Simulation summary

Task: estimate the TPSSh result for ScRhTe [F-43m] (+2.25% biaxial strain in the (001) plane).
Answer: calculated energy band gap 0.75 eV